Within r2SCAN, rhodium monotelluride (RhTe) (P4/nmm) is found to have a bandwidth of hyperbolic dispersion of 0.00 eV, a C* value in CIELAB colour space of 3, a lightness index L* of 75, a color coordinate a* of 3, a b* component in CIE L*a*b* color space of 1 and a minimum plasma energy over polarizations of 3.11 eV.

Mg4Ti2O3N3 (P-3m1) was studied in r2SCAN, where its bandwidth of hyperbolic dispersion equals 0.69 eV, its C* value in CIELAB colour space equals 8, its lightness index L* equals 49, its color coordinate a* equals 3, its b* component in CIE L*a*b* color space equals 8 and its minimum plasma energy over polarizations equals 0.02 eV.

NiAs-type scandium monotelluride was studied in r2SCAN+rVV10, where its bandwidth of hyperbolic dispersion equals 0.00 eV, its C* value in CIELAB colour space equals 7, its lightness index L* equals 55, its color coordinate a* equals 7, its b* component in CIE L*a*b* color space equals -3 and its minimum plasma energy over polarizations equals 2.76 eV.

Within r2SCAN, TmPd2Sn (Fm-3m) is found to have a bandwidth of hyperbolic dispersion of 0.00 eV, a C* value in CIELAB colour space of 28, a lightness index L* of 80, a color coordinate a* of -8, a b* component in CIE L*a*b* color space of 27 and a minimum plasma energy over polarizations of 4.76 eV.

Within r2SCAN, Ni2Ir2Pt (I4/mmm) is found to have a bandwidth of hyperbolic dispersion of 0.00 eV, a C* value in CIELAB colour space of 4, a lightness index L* of 89, a color coordinate a* of 1, a b* component in CIE L*a*b* color space of 4 and a minimum plasma energy over polarizations of 4.22 eV.

CrB-type YGe (Cmcm) was studied in r2SCAN, where its bandwidth of hyperbolic dispersion equals 0.46 eV, its C* value in CIELAB colour space equals 5, its lightness index L* equals 70, its color coordinate a* equals -2, its b* component in CIE L*a*b* color space equals -4 and its minimum plasma energy over polarizations equals 1.99 eV.

Within r2SCAN, Zr13Tc2 (I4/m) is found to have a bandwidth of hyperbolic dispersion of 0.00 eV, a C* value in CIELAB colour space of 1, a lightness index L* of 78, a color coordinate a* of 1, a b* component in CIE L*a*b* color space of 0.0 and a minimum plasma energy over polarizations of 2.29 eV.

Within r2SCAN, In5Ga2 (Ibam) is found to have a bandwidth of hyperbolic dispersion of 0.00 eV, a C* value in CIELAB colour space of 0.0, a lightness index L* of 96, a color coordinate a* of 0.00, a b* component in CIE L*a*b* color space of 0.0 and a minimum plasma energy over polarizations of 6.33 eV.

Within r2SCAN, Sr4IrIn (C2/c) is found to have a bandwidth of hyperbolic dispersion of 0.00 eV, a C* value in CIELAB colour space of 7, a lightness index L* of 77, a color coordinate a* of 3, a b* component in CIE L*a*b* color space of 7 and a minimum plasma energy over polarizations of 1.70 eV.

ordered Na0.5Li0.5Au2 (F-43m) was studied in r2SCAN, where its bandwidth of hyperbolic dispersion equals 0.00 eV, its C* value in CIELAB colour space equals 16, its lightness index L* equals 79, its color coordinate a* equals 16, its b* component in CIE L*a*b* color space equals 0.0 and its minimum plasma energy over polarizations equals 5.92 eV.

Mg2Hg (R-3m) was studied in r2SCAN, where its bandwidth of hyperbolic dispersion equals 0.00 eV, its C* value in CIELAB colour space equals 1, its lightness index L* equals 95, its color coordinate a* equals 0.00, its b* component in CIE L*a*b* color space equals 1 and its minimum plasma energy over polarizations equals 6.86 eV.

Ca2MgPd2 (Immm) was studied in r2SCAN, where its bandwidth of hyperbolic dispersion equals 0.00 eV, its C* value in CIELAB colour space equals 12, its lightness index L* equals 79, its color coordinate a* equals 9, its b* component in CIE L*a*b* color space equals 7 and its minimum plasma energy over polarizations equals 4.57 eV.

Within r2SCAN, Ti5Ge2N8 (R-3m) is found to have a bandwidth of hyperbolic dispersion of 0.13 eV, a C* value in CIELAB colour space of 8, a lightness index L* of 63, a color coordinate a* of 3, a b* component in CIE L*a*b* color space of 8 and a minimum plasma energy over polarizations of 0.20 eV.

LaSnSe (P4/nmm) was studied in r2SCAN, where its bandwidth of hyperbolic dispersion equals 0.51 eV, its C* value in CIELAB colour space equals 5, its lightness index L* equals 64, its color coordinate a* equals 4, its b* component in CIE L*a*b* color space equals -3 and its minimum plasma energy over polarizations equals 1.40 eV.

InSn2Sb (I-42d) was studied in r2SCAN+rVV10, where its bandwidth of hyperbolic dispersion equals 0.00 eV, its C* value in CIELAB colour space equals 0.0, its lightness index L* equals 73, its color coordinate a* equals 0.00, its b* component in CIE L*a*b* color space equals 0.0 and its solar absorptance of a flat surface equals 53 %.

Within r2SCAN+rVV10, Sr7LaBi6Br2 (Cm) is found to have a bandwidth of hyperbolic dispersion of 0.01 eV, a C* value in CIELAB colour space of 3, a lightness index L* of 62, a color coordinate a* of -2, a b* component in CIE L*a*b* color space of 2 and a minimum plasma energy over polarizations of 1.01 eV.

Tb2Au2Sn (P4/mbm) was studied in r2SCAN, where its bandwidth of hyperbolic dispersion equals 0.00 eV, its C* value in CIELAB colour space equals 5, its lightness index L* equals 82, its color coordinate a* equals 0.00, its b* component in CIE L*a*b* color space equals 5 and its minimum plasma energy over polarizations equals 3.16 eV.

CaAl (Cmcm) was studied in r2SCAN, where its bandwidth of hyperbolic dispersion equals 0.48 eV, its C* value in CIELAB colour space equals 4, its lightness index L* equals 82, its color coordinate a* equals 0.00, its b* component in CIE L*a*b* color space equals 4 and its minimum plasma energy over polarizations equals 2.47 eV.

NbSiSb (P4/nmm) was studied in r2SCAN, where its bandwidth of hyperbolic dispersion equals 0.00 eV, its C* value in CIELAB colour space equals 6, its lightness index L* equals 76, its color coordinate a* equals 0.00, its b* component in CIE L*a*b* color space equals -6 and its minimum plasma energy over polarizations equals 2.32 eV.

zirconium nitride (ZrN) (P-3m1) was studied in r2SCAN+rVV10, where its bandwidth of hyperbolic dispersion equals 0.00 eV, its C* value in CIELAB colour space equals 19, its lightness index L* equals 69, its color coordinate a* equals 7, its b* component in CIE L*a*b* color space equals 17 and its minimum plasma energy over polarizations equals 3.47 eV.

ScW4C5 (P63/mmc) was studied in r2SCAN, where its bandwidth of hyperbolic dispersion equals 0.15 eV, its C* value in CIELAB colour space equals 5, its lightness index L* equals 70, its color coordinate a* equals -2, its b* component in CIE L*a*b* color space equals -5 and its minimum plasma energy over polarizations equals 1.40 eV.

CaAu5 (F-43m) was studied in r2SCAN, where its bandwidth of hyperbolic dispersion equals 0.00 eV, its C* value in CIELAB colour space equals 6, its lightness index L* equals 79, its color coordinate a* equals 5, its b* component in CIE L*a*b* color space equals -1 and its minimum plasma energy over polarizations equals 4.53 eV.

SrCa2LaIr (P4/mmm) was studied in r2SCAN, where its bandwidth of hyperbolic dispersion equals 0.00 eV, its C* value in CIELAB colour space equals 10, its lightness index L* equals 80, its color coordinate a* equals -1, its b* component in CIE L*a*b* color space equals 10 and its minimum plasma energy over polarizations equals 2.33 eV.

Ti5SiSb2 (I4/mcm) was studied in r2SCAN, where its bandwidth of hyperbolic dispersion equals 0.00 eV, its C* value in CIELAB colour space equals 3, its lightness index L* equals 72, its color coordinate a* equals 2, its b* component in CIE L*a*b* color space equals -2 and its minimum plasma energy over polarizations equals 1.94 eV.